According to vdW-DF3-opt1, Zn₃CdHg₂S₆ [#1] (remark: doubtful: it includes the strain energy of another functional's geometry) has a formation energy of -0.64 eV/atom.
At the BEEF-vdW level, Sc₅CoAg₄ [#123] (remark: doubtful: it includes the strain energy of another functional's geometry) shows a formation energy of -0.25 eV/atom.
At the GGA-PBEsol level, Co substituting for Ni in Li2NiO6I [R3] (1 in 4) shows a density of states within about 0.4 eV of the Fermi level of 0.298 states/eV per atom, a spin polarisation near the Fermi level of 50.03 %, a net spin moment of the cell of 3.001 μB and a largest spin moment on one atom of 0.766 μB.
According to BEEF-vdW, Mg3Sc4Ru [P4/mmm] has a density of states within about 0.4 eV of the Fermi level of 0.871 states/eV per atom.
According to GGA-PBEsol, the (112̄0) face of BaHfP₂ [#166] (7.8 Å film) has an electron affinity of 3.20 eV.
According to GGA-PBEsol, Fe_Co in CaCoNiGe₂ [#119] (1 in 5) has a substitution energy of 0.29 eV.
According to r²SCAN, a (10-10) film of TiCr2 (about 8 Å thick, with Mo for the outermost Cr) has a density of states within about 0.2 eV of the Fermi level of 0.946 states/eV per atom.
At the optB88-vdW level, Re substituting for Mn in Sc3Zr3MnSb2 [P-62m] (25% Re) shows a density of states within about 0.4 eV of the Fermi level of 1.101 states/eV per atom, a spin polarisation near the Fermi level of 9.91 %, a net spin moment of the cell of 5.992 μB and a largest spin moment on one atom of 1.703 μB.
At the SCAN+rVV10 level, the (101̄0) face of Cs₂LaAgI₆ [#164] (7.2 Å film) (remark: doubtful: it includes the strain energy of another functional's geometry) shows a surface energy of 0.13 J/m2.
At the SevenNet-l3i5 (machine-learned potential) level, the (110) face of Ti₅Mn₄Co [#123] (6.2 Å film) shows a surface energy of 1.98 J/m2.
At the GGA-PBEsol level, a (010) slab of Ca₂MnO₄ (about 14 Å thick (on the ordered crystal's own axes), with Pb for the outermost Ca) shows a largest spin moment on one atom of 2.572 μB.
At the rVV10 level, a sheet of Hf2Pt2S3Se5 [Cm] (1 layer) shows a calculated smallest direct gap of 0.686 eV.
At the rev-vdW-DF2 level, Bi_Mg (site 2 of 2) in Mg₂Zn₃SSe₄ [#160] (1 in 8) shows a net spin moment of the cell of 0.926 μB and a largest spin moment on one atom of 0.323 μB.
According to HSE, Fe_Si in In₂Si₂O₇ [#12] (1 in 8) has a lattice constant a of 6.520 Å, a lattice constant b of 8.733 Å, a lattice constant c of 4.788 Å, a mean distance from the doped site to its 4 nearest neighbours of 1.793 Å and a change in volume per atom of 1.101 %.
At the r²SCAN-L level, AgCo₄MnSe₈ [#216] shows a magnetic moment of 0.29 μB/atom.
According to r²SCAN, V2MoFe [Fm-3m] has a density of states within about 0.4 eV of the Fermi level of 0.568 states/eV per atom.